trigonal CrCuSeTe (P3m1) by PW91 → total magnetic moment per atom 0.76 μB/atom